Computed values

Task: estimate the optB88-vdW//rev-vdW-DF2 result for ring fragment cyclo[CH(SiI3)CHCHCHCH] adsorbed on the Si-terminated NiSi2(111) facet (remark: the same calculation in rev-vdW-DF2 missed its lab check on binding energies).
Answer: harmonic Gibbs free energy of adsorption at 10 Pa and 200 °C -0.20 eV, harmonic Gibbs free energy of adsorption at 10 Pa and 300 °C 0.12 eV and harmonic Gibbs free energy of adsorption at 10 Pa and 400 °C 0.45 eV

Task: estimate the LAK on r2SCAN geometries result for an O atom (neighbours Ga at 1.81 Å (which has 3 O), Zn at 2.02 Å (5 O), In at 2.14 Å (5 O); 2.98 Å from the defect) at an O vacancy (charge +1; the missing O was bonded to 2 Ga and 1 Zn; nearest metals Ga at 1.6 Å, Zn at 1.8 Å, Ga at 2.0 Å, Ga at 3.3 Å and Ga at 3.4 Å) in amorphous In-Ga-Zn oxide (In:Ga:Zn = 1:1:4) (remark: a learned potential made the glass; it may ionize in a larger cell; this form is never the stable one in HSE06).
Answer: s contribution to the local spin moment in the PAW sphere 0.004 electrons and p-orbital spin population in the atom's PAW sphere 0.062 electrons

Task: estimate the RPBE result for Cl substituting for Ru at the Σ7 (321)[-111] symmetric tilt grain boundary in CsCl-type RuAl (1.00 nm² per solute atom) (remark: not checked against measurements).
Answer: ΔW_sep per solute atom (Rice-Wang), solute at the most stable site of either fracture surface, negative for embrittlement -3.67 eV

Q: What does HSE06 on r2SCAN geometries give for an O atom (bonded to 5 In; 2.95 Å from the defect) at an O vacancy (charge 0; the missing O was bonded to 3 In; nearest metals In at 1.5 Å, In at 1.8 Å, In at 3.0 Å, In at 3.6 Å and In at 3.7 Å) in In2O3 (amorphous) (remark: such values missed their lab check; a learned potential made the glass)?
A: The ¹⁷O C_Q is -1.17 MHz.

Q: What does DFT-HSE06 give for vacant O site near the boundary between non-crystalline SiO2 and non-crystalline InGaZnO4 (model 2) (in the amorphous InGaZnO4, 6.6 Å away from interface 1) (remark: one site in one model; a metastable level; the glass itself may hold the carrier; a nearby site is lower; a lower state of another sort isn't counted; a lower structure may be missing; this method missed its lab check)?
A: The trap energy ET − EV for the +2/+1 transition, with respect to the a-InGaZnO4 valence band is 2.55 eV.

Q: What does LDA on r2SCAN+rVV10 geometries give for a free-standing (001) slab of monoclinic (P21/c) HfO2 with 6 cation layers (2×1 cell, bare, doped with 2 N for O and 1 O vacancy per 53 Å² cell, dopants in the second cation layer) (remark: not checked against measurements)?
A: The nitrogen incorporation energy with uptake of NH3 and release of H2O is 3.263 eV per N and the vacuum-level offset of the doped film minus that of the undoped film (dopant-side face relative to the opposite face) is -0.15 eV.

Q: What does r2SCAN ΔSCF give for an In atom (neighbours O at 2.07, 2.11, 2.13, 2.19 and 2.27 Å; nearest metal In at 3.13 Å; 3.12 Å from the defect) at interstitial H (charge +1; as a hydroxyl; nearest metals In at 2.7 Å, In at 2.8 Å, In at 2.9 Å, In at 3.0 Å and In at 3.1 Å) in amorphous In-Ga-Zn oxide (In:Ga:Zn = 4:1:1) (remark: not checked against measurements; a learned potential made the glass; includes a lasting rearrangement of the glass; without the cell's charged background, about 0.2 eV higher per unit of positive charge)?
A: The In 3d binding energy relative to the average for indium in the defect-free film is -0.39 eV.

Task: estimate the B2GP-PLYP-D3(BJ)//ωB97X-D3(BJ) result for gaseous AlMe3 (name: trimethylaluminium (TMA)).
Answer: vertical ionization energy 9.75 eV and first adiabatic ionization energy 8.84 eV

Q: What does DFT (LDA) give for Si-alloyed anatase TiO2 with 2 Si on the Ti sublattice per 8 formula units (single SQS, zero stress, space group C2/m, ideal anatase axes with a ≤ b) (remark: the same calculation in PBEsol on the r2SCAN+rVV10 structure missed its lab check)?
A: The ion-clamped dielectric constant in the a direction is 5.92, the bb component of the electronic dielectric tensor is 5.98 and the optical permittivity ε∞ along c is 5.73.

Q: What does r2SCAN+rVV10 on rescaled r2SCAN geometries give for the C–vacancy complex in columbium (Nb) (Im-3m, #229) (relative to the vacancy-free host, C adjacent to 6 Nb, CH4 as C source and H2 as by-product) (remark: not checked against measurements)?
A: The solution energy without ZPE correction is 2.70 eV and the energy of solution corrected for zero-point vibrations using r2SCAN frequencies is 2.14 eV.

Q: What does DFT-PBEsol give for a pseudomorphic Al overlayer on Ta(100) (remark: the same calculation in r2SCAN+rVV10 missed its lab check on wetting)?
A: The energy per atom to add ML 1, referenced to strain-free bulk metal (negative if wetting) is -1.25 eV, the ΔEf (ML 2) per atom vs. unstrained bulk metal is 0.21 eV, the ΔEf (ML 3) per atom vs. unstrained bulk metal is -0.12 eV, the Δγ = (EML/sub − E_sub − N E_bulk)/A is -1.86 J m⁻², the per-atom atomization energy of the first adsorbed monolayer, to free atoms and the bare substrate is 5.06 eV and the burial energy per atom of the first monolayer, below the substrate's top layer is 1.45 eV.

Q: What does DFT-r2SCAN give for an O atom (neighbours Zn at 1.94 Å (which has 4 O), Zn at 1.97 Å (4 O), In at 2.19 Å (5 O), In at 2.32 Å (6 O); 2.53 Å from the defect) at an O vacancy holding two H (charge +1; as two H on metals; the missing O was bonded to 1 In, 1 Ga and 2 Zn; nearest metals In at 1.8 Å, Zn at 2.2 Å, Zn at 2.2 Å, Ga at 2.3 Å and Zn at 3.5 Å) in amorphous In-Ga-Zn oxide (In:Ga:Zn = 2:1:1) (remark: a learned potential made the glass; the structure isn't a minimum in HSE06; this form is never the stable one in HSE06)?
A: The isotropic hyperfine interaction constant of the ¹⁷O nucleus is -28.6 MHz, the ¹⁷O hyperfine tensor eigenvalue closest to zero is -4.8 MHz, the principal ¹⁷O HFCC (middle in magnitude) is -5.3 MHz and the principal ¹⁷O hyperfine coupling constant of largest magnitude is -75.7 MHz.